Formula, Space group, Method, Result
RhPdSn₄, P4/mmm, r2SCAN, "ε″ (interband, 3 eV) 14; ε″ (interband, 5 eV) 7.7"
YPd₅Sn₂, Immm, r2SCAN, "ε″ (interband, 0.5 eV) 69; ε″ (interband, 0.75 eV) 40; ε″ (interband, 1 eV) 36; ε″ (interband, 1.25 eV) 23; ε″ (interband, 1.5 eV) 16; ε″ (interband, 2 eV) 17"
Ca₂Ag₇Zn, P4̄m2, r2SCAN, "ε″ (interband, 0.5 eV) 77; ε″ (interband, 0.75 eV) 41; ε″ (interband, 1 eV) 28; ε″ (interband, 1.25 eV) 18; ε″ (interband, 1.5 eV) 14; ε″ (interband, 2 eV) 7.7"
ZrV2Mo, Immm, r2SCAN, "ε″ (interband, 0.5 eV) 99; ε″ (interband, 0.75 eV) 54; ε″ (interband, 1 eV) 35; ε″ (interband, 1.25 eV) 25; ε″ (interband, 1.5 eV) 29; ε″ (interband, 2 eV) 27"
Cu₄Si, Imma, r2SCAN, "ε″ (interband, 3 eV) 12; ε″ (interband, 5 eV) 7.1"
Y₂MgPd₃, P3̄m1, r2SCAN, "ε″ (interband, 0.5 eV) 102; ε″ (interband, 0.75 eV) 50; ε″ (interband, 1 eV) 30; ε″ (interband, 1.25 eV) 17; ε″ (interband, 1.5 eV) 9.7; ε″ (interband, 2 eV) 4.5"
Pr₅Ru₃Al₂, I2₁3, r2SCAN, "ε″ (interband, 3 eV) 19; ε″ (interband, 5 eV) 6.9"
BaMg₄Ga, Pmma, r2SCAN, "ε″ (interband, 3 eV) 9.0; ε″ (interband, 5 eV) 2.2"
TiVS4, C2/m, r²SCAN+rVV10, "ε″ (interband, 0.5 eV) 21; ε″ (interband, 0.75 eV) 23; ε″ (interband, 1 eV) 8.5; ε″ (interband, 1.25 eV) 8.5; ε″ (interband, 1.5 eV) 9.0; ε″ (interband, 2 eV) 16"
Ca₃InO, Pm3̄m, r2SCAN, "ε″ (interband, 0.5 eV) 2.7; ε″ (interband, 0.75 eV) 1.4; ε″ (interband, 1 eV) 0.96; ε″ (interband, 1.25 eV) 1.0; ε″ (interband, 1.5 eV) 1.8; ε″ (interband, 2 eV) 5.0"
NdCoGe₃, I4mm, r2SCAN, "ε″ (interband, 0.5 eV) 34; ε″ (interband, 0.75 eV) 42; ε″ (interband, 1 eV) 22; ε″ (interband, 1.25 eV) 32; ε″ (interband, 1.5 eV) 40; ε″ (interband, 2 eV) 28"
LaPdCu, P6̄m2, r2SCAN, "ε″ (interband, 0.5 eV) 46; ε″ (interband, 0.75 eV) 37; ε″ (interband, 1 eV) 39; ε″ (interband, 1.25 eV) 23; ε″ (interband, 1.5 eV) 16; ε″ (interband, 2 eV) 13"
Mg2CuZn3, R-3m, r2SCAN, "ε″ (interband, 0.5 eV) 33; ε″ (interband, 0.75 eV) 42; ε″ (interband, 1 eV) 60; ε″ (interband, 1.25 eV) 58; ε″ (interband, 1.5 eV) 40; ε″ (interband, 2 eV) 29"
γ-Ag₉In₄, -, r2SCAN, "ε″ (interband, 0.5 eV) 90; ε″ (interband, 0.75 eV) 105; ε″ (interband, 1 eV) 86; ε″ (interband, 1.25 eV) 51; ε″ (interband, 1.5 eV) 38; ε″ (interband, 2 eV) 18"
Ca3AgGa2, P4/mmm, r2SCAN, "ε″ (interband, 3 eV) 6.4; ε″ (interband, 5 eV) 4.0"
TaGaAl2, I4/mmm, r2SCAN, "ε″ (interband, 3 eV) 35; ε″ (interband, 5 eV) 16"